First-principles data

r²SCAN gives magnesium incorporated on the molybdenum sublattice at the [11̄0]-axis (112) symmetric tilt grain boundary of C11b-phase MoSi₂ (solute coverage 1.22 atoms/nm²) (remark: not checked against measurements) a segregation energy from the same sort of site in bulk MoSi2 (negative if bound) (most stable site) of -1.19 eV.